Calculated properties

oxygen vacancy near the a-HfO2/a-InGa3Zn2O8 interface (1.4 Å into the amorphous InGa3Zn2O8 from interface 1) was studied in HISS (remark: one site in one model; one charge is only metastable; includes a wider rearrangement of the stack; a lower structure may be missing; the same calculation in HSE06 missed its lab check), where its +2/+1 CTL referenced to the VBM of amorphous InGa3Zn2O8 equals 6.70 eV.
Within HSE06, interstitial O near the interface of amorphous Al2O3 on amorphous InGa3Zn2O8 (0.8 Å into the amorphous InGa3Zn2O8 from interface 1, bonded to 1 O + 1 Zn at charge +1, bonded to 1 Al + 1 Ga + 1 Zn at charge -2) (remark: one site in one model; the glass itself may hold the carrier; includes a wider rearrangement of the stack; the defect moves or rebonds away from this site; not converged with the cell's size; its depth differs with its charge; this method missed its lab check) is found to have a 0/-2 CTL referenced to the VBM of amorphous InGa3Zn2O8 of 2.09 eV, a CTL (0/-2) depth below the a-InGa3Zn2O8 CBM of 0.77 eV, a 0/-2 CTL referenced to the VBM of amorphous Al2O3 of 1.83 eV and a CTL (0/-2) depth below the a-Al2O3 CBM of 3.60 eV.